Computed values

[rSCAN] Mg2BaP2O8 (space group #147): average volume per atom = 15.1 A^3/atom
[MACE-MPA-0 (machine-learned potential)] SrAl2TiO6 (space group C2/c), (010) surface, 11.0 Å film: surface energy = 1.82 J m-2
[r²SCAN+SOC] ordered ScTa0.5Nb0.5Ge (space group #115) (remark: doubtful: it includes the strain energy of another functional's geometry): enthalpy of formation = -0.70 eV/atom
[DFT (r2SCAN)] CoAgCu2 (space group R3m), (11-20) surface, 7.8 Å film: net magnetization = 0.48 Bohr magnetons per atom
[HSEsol] CaAu2 (space group Imma): D(E) averaged from about 0.4 eV below to about 0.4 eV above E_F = 0.277 states/eV per atom
[DFT (LDA)] MnCa2Br6, atomically thin sheet: maximum local spin moment = 4.797 μ_B
[hybrid DFT (HSE06)] laurionite-type HPbOI(010) surface, 6.3 Å thick film: surface energy = 0.21 J m-2
[PET-OMat-S (machine-learned potential)] AlAuHf (space group #194): C44 = 52.61 GPa, Hill-averaged Poisson ratio = 0.311, isotropic aggregate V_P = 3.954 km s⁻¹, transverse sound velocity v_t of the polycrystalline aggregate = 2.071 km s⁻¹, Debye temperature derived from elastic moduli = 262.8 K